[r2SCAN+rVV10] Im-3m Mo(110) on Fm-3m ZrO2(111) (remark: this method failed a lab check: work of separation): work of separation = 1.76 J/m²
[r2SCAN] AlOF in Pmmn, No. 59: bulk modulus = 67 GPa
[r2SCAN+rVV10] Fm-3m ZrN(100) on Pm-3m RuAl(100): work of separation = 4.20 J/m², shortest distance across = 2.20 Å, contact potential = -2.19 eV
[r2SCAN+rVV10 with HSE06 band edges] Tl2BeF4(001) on a CuInS2(110) substrate: valence offset (film less substrate) = -1.95 eV, conduction offset (film less substrate) = 1.93 eV
[r2SCAN+rVV10 with HSE06 band edges] bilayer with HfSe2 on top of PtTe2 (remark: unreliable, as it has next to no gap; this method failed a lab check: barrier for holes): hole barrier from the lower sheet into the upper = 1.19 eV
[r2SCAN] Mn2Fe3Al4 intermetallic in I4/mmm, No. 139: volume = 13.0 Å³ per atom
[r2SCAN+rVV10] GdTaO4(11-1) on a Ca4Bi2O(001) substrate: work of separation = 0.685 J/m², shortest distance across = 2.31 Å, interface dipole = -0.278 eV
[r2SCAN+rVV10] P-6m2 NbN(10-11) on C2/m MnPS3(001) (remark: this method failed a lab check: work of separation): work of separation = 2.26 J/m²
[r2SCAN+rVV10] Ge(110) on a CrSBr(001) substrate: work of separation = 0.134 J/m², shortest distance across = 3.48 Å, interface dipole = -0.720 eV
[r2SCAN+rVV10] SnF3(100) on a KCl(100) substrate: work of separation = 0.262 J/m², shortest distance across = 2.53 Å, interface dipole = 1.25 eV
[r2SCAN+rVV10] F-43m ZnTe(110) on I-42m Cu2ZnGeSe4(101): work of separation = 0.622 J/m², shortest distance across = 2.42 Å, interface dipole = -0.332 eV
[r2SCAN] TiMo5 intermetallic in C2/m, No. 12, (10-1) facet: surface energy = 3.13 J/m²
[r2SCAN+rVV10] Cu(110) on an AlGa3N4(010) [wurtzite (11-20)] substrate: shortest distance across = 1.97 Å, interface dipole = 0.0353 eV
[r2SCAN+rVV10 with HSE06 band edges] SrCl2(111) on a Sr3Sn2O7(100) substrate: valence offset (film less substrate) = -1.82 eV, conduction offset (film less substrate) = 0.693 eV
[r2SCAN+rVV10 with HSE06 band edges] CdBr2(0001) [4H polytype] on a PdSe(100) substrate: valence offset (film less substrate) = -1.96 eV, conduction offset (film less substrate) = 1.02 eV
[r2SCAN+rVV10] Cu(110) on a Ta3S2(010) substrate: work of separation = 1.13 J/m², shortest distance across = 2.12 Å, contact potential = -0.480 eV
[r2SCAN with HSE06 band edges] Hf3Al–HfO2 interface (remark: a learned potential made the glass; doubtful): hole barrier = 4.34 eV
[r2SCAN+rVV10] HoRh(110) on a RbCl(100) substrate (remark: this method failed a lab check: work of separation): work of separation = 0.430 J/m²
[r2SCAN+rVV10] YCu5(10-10) on a Ru(10-11) substrate: work of separation = 3.94 J/m², shortest distance across = 2.43 Å, contact potential = -1.63 eV
[r2SCAN+rVV10] LiCl(100) on an AgInS2(101) substrate: work of separation = 0.252 J/m², shortest distance across = 2.49 Å, interface dipole = -1.20 eV
[r2SCAN+rVV10] ScOBr on GeS: binding energy = 11.9 meV/Å², spacing = 3.43 Å, interface dipole = -0.137 eV
[r2SCAN+rVV10] Ag(110) on a perovskite CaSnO3(001) substrate, fit 2 (remark: this method failed a lab check: work of separation): work of separation = 1.08 J/m²
[r2SCAN+rVV10] Ti3SiC2(0001) on an InP(110) substrate, fit 3 (remark: this method failed a lab check: work of separation): work of separation = 2.93 J/m²
[r2SCAN+rVV10] ZrN(100) on a RbCl(100) substrate, fit 2 (remark: this method failed a lab check: work of separation): work of separation = 0.358 J/m²
[r2SCAN+rVV10 with HSE06 band edges] Fm-3m Ag(100) on Fm-3m LiF(100) (remark: this method failed a lab check: a barrier's change between two metals on one substrate): electron barrier = 5.67 eV, hole barrier = 6.18 eV
[r2SCAN+rVV10] CoSi(111) on a K2Se(111) substrate (remark: this method failed a lab check: work of separation): work of separation = 0.518 J/m²
[r2SCAN+rVV10] HfH2(101) on an AlGaN2(100) [wurtzite (11-20)] substrate (remark: this method failed a lab check: work of separation): work of separation = 1.96 J/m²
[r2SCAN+rVV10 with HSE06 band edges] SrCu2O2(100) on a trigonal SiO2(10-10) substrate: valence offset (film less substrate) = 3.06 eV
[r2SCAN+rVV10] CuAu3(100) on a BaSiO3(001) substrate (remark: this method failed a lab check: work of separation): work of separation = 0.816 J/m²
[HSE06+SOC] Si/Si0.875Ge0.125 heterojunction grown on Si0.6875Ge0.3125(001): electron barrier from the first layer into the second = 0.0989 eV, hole barrier from the first layer into the second = -0.0607 eV, calculated first layer's gap = 0.918 eV, calculated second layer's gap = 0.956 eV
[r2SCAN+rVV10] C2/c GdNbO4(22-1) on P-3m1 CaMg2As2(0001), fit 2: work of separation = 0.952 J/m², shortest distance across = 1.90 Å, interface dipole = 0.346 eV
[r2SCAN+rVV10 with HSE06 band edges] bilayer with PbO on top of GaSe (remark: this method failed a lab check: barrier for holes): hole barrier from the lower sheet into the upper = -0.945 eV